Calculated properties

DD-RSH-CAM gives anatase TiO2 (+0.5% [110] uniaxial strain) a calculated smallest valence-to-conduction band gap at the same k-point of 4.847 eV. Experiment gives unstrained TiO2 (anatase, I41/amd) a smallest direct gap of 3.5 eV. DFT (PBEsol) predicts that LiCuGa2Se4 (I-42m) has a reciprocal of the direction-averaged inverse hole effective mass of 0.304 m_e, a G_Hill of 23.59 GPa, a Hill-averaged Young's modulus of 61.92 GPa, an elastic tensor component C11 of 74.87 GPa and an elastic tensor component C12 of 46.85 GPa.